According to ωB97X-D3(BJ), gaseous P(NH2)(OtBu)2 (name: aminobis(tert-butoxy)phosphine) has a P-N internuclear distance of 1.688 Å, a centre-to-ligand P–O distance of 1.636 Å, a N–P–O angle of 99 degrees and an O–P–O valence angle of 97 degrees.